First-principles data

crystal	case	functional	remark	total electron-impact ionization cross section at 100 eV [Å²]	total electron-impact ionization cross section at 200 eV [Å²]	total electron-impact ionization cross section at 500 eV [Å²]	total electron-impact ionization cross section at 1000 eV [Å²]
gaseous P(CF3)3	name: tris(trifluoromethyl)phosphine	binary-encounter-Bethe (BEB) theory on Hartree-Fock orbitals with an ωB97M-V threshold	not checked against measurements	14.2	13.3	8.97	5.76
gaseous GeMe(OH)3	name: trihydroxy(methyl)germane	binary-encounter-Bethe (BEB) theory on Hartree-Fock orbitals with an ωB97M-V threshold	not checked against measurements	10.5	8.80	5.38	3.32
gaseous RuOCl2	name: dichlorooxoruthenium	binary-encounter-Bethe (BEB) theory on Hartree-Fock orbitals with an ωB97M-V threshold	not checked against measurements; Hartree-Fock's electronic state may differ from DFT's; a ground state's spin is unsure	11.0	8.98	5.42	3.32
gaseous Sc(NCO)3	name: tris(isocyanato)scandium	binary-encounter-Bethe (BEB) theory on Hartree-Fock orbitals with an ωB97M-V threshold	not checked against measurements; Hartree-Fock's electronic state may differ from DFT's	14.7	12.6	7.90	4.92
gaseous InF2	name: indium difluoride	binary-encounter-Bethe (BEB) theory on Hartree-Fock orbitals with an ωB97M-V threshold	not checked against measurements	5.56	5.16	3.48	2.25
gaseous GeF(NH2)	name: amidofluorogermanium	binary-encounter-Bethe (BEB) theory on Hartree-Fock orbitals with an ωB97M-V threshold	not checked against measurements	6.35	5.22	3.16	1.94
gaseous ZrCl3(OtBu)	name: (tert-butoxo)trichlorozirconium	binary-encounter-Bethe (BEB) theory on Hartree-Fock orbitals with an ωB97M-V threshold	not checked against measurements; Hartree-Fock's electronic state may differ from DFT's	23.6	18.8	11.1	6.70
gaseous TaCpCl4	name: tetrachloro(cyclopentadienyl)tantalum	binary-encounter-Bethe (BEB) theory on Hartree-Fock orbitals with an ωB97M-V threshold	not checked against measurements; Hartree-Fock's electronic state may differ from DFT's	25.1	19.8	11.5	6.95
gaseous SnCl4(thf)	name: tetrachloro(tetrahydrofuran)tin	binary-encounter-Bethe (BEB) theory on Hartree-Fock orbitals with an ωB97M-V threshold	not checked against measurements	25.1	19.8	11.5	6.97
gaseous SF4Br	name: bromotetrafluorosulfur	binary-encounter-Bethe (BEB) theory on Hartree-Fock orbitals with an ωB97M-V threshold	not checked against measurements; a species has a lower, rearranged form	9.92	8.64	5.50	3.46
gaseous AlH2(CF3)	name: dihydrido(trifluoromethyl)aluminium	binary-encounter-Bethe (BEB) theory on Hartree-Fock orbitals with an ωB97M-V threshold	not checked against measurements	7.82	6.72	4.25	2.66
gaseous MnCl3	name: manganese trichloride	binary-encounter-Bethe (BEB) theory on Hartree-Fock orbitals with an ωB97M-V threshold	not checked against measurements; its ionization threshold is unsure; Hartree-Fock's electronic state may differ from DFT's	11.3	9.03	5.38	3.29
gaseous PO2I	name: iododioxophosphorus	binary-encounter-Bethe (BEB) theory on Hartree-Fock orbitals with an ωB97M-V threshold	not checked against measurements	8.90	7.17	4.26	2.60
gaseous (CF3)2CO	name: hexafluoroacetone	binary-encounter-Bethe (BEB) theory on Hartree-Fock orbitals with an ωB97M-V threshold	not checked against measurements	10.3	9.78	6.64	4.27
gaseous GeH(OMe)3	name: trimethoxygermane	binary-encounter-Bethe (BEB) theory on Hartree-Fock orbitals with an ωB97M-V threshold	not checked against measurements	15.4	12.7	7.70	4.72
gaseous AlCl2(OH)	name: dichloro(hydroxo)aluminium	binary-encounter-Bethe (BEB) theory on Hartree-Fock orbitals with an ωB97M-V threshold	not checked against measurements	9.70	7.68	4.49	2.71